Computed values

When an unsupported (011) nanosheet comprising 12 cationic layers of orthorhombic Pca21-HfO₂ (polar axis c, with 1 × (OH⁻ added on the positive face and H⁺ added on the negative face) per 37 Å² cell) is calculated with r²SCAN+rVV10 (remark: not checked against measurements), the interlayer relaxation between cation layers 7 and 8 relative to the bulk (numbered from the positive polar surface) is -0.4 %, the interlayer relaxation between cation layers 8 and 9 relative to the bulk (numbered from the positive polar surface) is 0.8 %, the interlayer relaxation between cation layers 9 and 10 relative to the bulk (numbered from the positive polar surface) is -1.4 %, the interlayer relaxation between cation layers 10 and 11 relative to the bulk (numbered from the positive polar surface) is 4.4 % and the interlayer relaxation between cation layers 11 and 12 relative to the bulk (numbered from the positive polar surface) is -9.6 %. We ran PBE0-D3(BJ) on r²SCAN+rVV10 geometries on the reaction Si-H + NH3 → Si-NH2 + H2 of one molecule with one Si-H bond in amorphous hydrogenated silicon nitride (SiN:H) with 20 atomic percent hydrogen (simulation cell Si₄₄N₆₂H₂₆) (at one 1.48 Å bond picked as typical, with the attacked Si bonded to H at 1.48, N at 1.73, N at 1.74 and N at 1.81 Å, and the leaving H to 1 Si) (remark: barely checked against measurements; the glass is a bond-switching model; probably about 0.2 eV too low, to judge by coupled cluster on molecules; includes a lasting rearrangement of the glass) and found that its transition-state energy relative to the gas-phase molecule and pristine glass is 1.70 eV. When gaseous Si(SiH3)F2 (name: difluoro(silyl)silicon) is calculated with binary-encounter-Bethe (BEB) theory on Hartree-Fock orbitals with an ωB97M-V threshold (remark: not checked against measurements), the Maxwellian-averaged ionization rate coefficient at an electron temperature of 2 eV is 2.6e-16 m³/s, the Maxwellian-averaged ionization rate coefficient at an electron temperature of 3 eV is 1.8e-15 m³/s, the Maxwellian-averaged ionization rate coefficient at an electron temperature of 5 eV is 1.1e-14 m³/s and the Maxwellian-averaged ionization rate coefficient at an electron temperature of 10 eV is 5.6e-14 m³/s. When a dangling bond on a Si atom with two Si-Ge bonds and one Si-Si bond near the interface of a HfO₂/SiO₂ gate stack on Si₀.₇₅Ge₀.₂₅(001) pseudomorphically strained to Si (0.6 Å into the Si0.75Ge0.25 from interface 4, the lower (001) face of Si0.75Ge0.25 against SiO2, total charge 0, reaction: Si-H + HF → Si-F + H2) is calculated with RPBE (remark: one path at one site in one model; the products have a lower arrangement; not checked against measurements), the Ea,rev is 1.64 eV and the ΔE = E_final − E_initial is -0.17 eV. We ran r2SCAN meta-GGA on H in an interstitial position next to a vacant Sn site (Hᵢ–Va_Sn) in romarchite (SnO) (charge -1, atom: Sn with 4 O at 2.12 to 2.34 Å, 3.5 Å from the defect) and found that its ground-state Bader charge of Sn is 1.32 e and its Bader charge difference Δq of Sn (defective minus pristine crystal) is 0.00 e. When an O vacancy with added F near the interface of amorphous Al2O3 on amorphous InGaZnO4 (1.2 Å into the amorphous Al2O3 from interface 1) is calculated with HSE06 hybrid DFT (remark: one site in one model; includes a wider rearrangement of the stack; a lower structure may be missing; not checked against measurements), the passivation reaction energy at the midgap Fermi level of amorphous InGaZnO₄, chemical potential set by F₂ molecules (negative if exothermic) is -2.49 eV and the passivation energy relative to HF less 1/2 H₂, EF at midgap of amorphous InGaZnO₄ (negative if exothermic) is 0.42 eV. We ran r²SCAN molecular dynamics on one impact of a neutral 14 eV Ar atom on (0001)-oriented graphite (incident at 60° from the normal, on a line that passes 1.80 Å from C at the top and 0.95 Å from C at the top, slab at 0 K, depths below the host's highest atom, negative above it) (remark: one trajectory, not a mean) and found that its kinetic energy (KE) of the substrate atoms at a simulation time of 1.3 fs is 0.00 eV, its kinetic energy (KE) of the substrate atoms at a simulation time of 9.2 fs is 0.00 eV, its kinetic energy (KE) of the substrate atoms at a simulation time of 17.1 fs is 0.01 eV, its kinetic energy (KE) of the substrate atoms at a simulation time of 25.1 fs is 0.04 eV, its kinetic energy (KE) of the substrate atoms at a simulation time of 33.4 fs is 0.23 eV and its kinetic energy (KE) of the substrate atoms at a simulation time of 42 fs is 0.60 eV. When an isolated slab with 8 metal-atom layers built from bulk P21/c ZrO₂ in the (110) orientation (with 3 H2O taken up on each face per 39 Å² cell) is calculated with one-shot HSE06 on r²SCAN+rVV10 orbitals and geometries (remark: not checked against measurements), the E − E_ref (ref.: bulk monoclinic P21/c with isolated H₂O at 0 K) is -60.2 meV per cation.